[r²SCAN ΔSCF on r²SCAN+rVV10 geometries] monoclinic HfO2(001) after amination, with bridge-bonded NH2 at 3.8 nm⁻² and bridge-bonded OH at 3.8 nm⁻², surface Hf atom (bonded to 5 O and N, and to F of the adsorbate; 1.3 Å below the adsorbate-free surface's top heavy atom) beside reacted NF3 (split into F2N (on N) and F (on Hf)), coverage 0.95 per nm² (remark: its lab check passed, but had no case like this; the surface is metastable, as it has a lower form; its calibration, in a metal, may not carry over; other products may be lower; less sure for a transition metal in a compound): Hf 4f7/2 binding energy (referenced to the vacuum level of the adsorbate-free surface, calibrated to one measured line) = 20.92 eV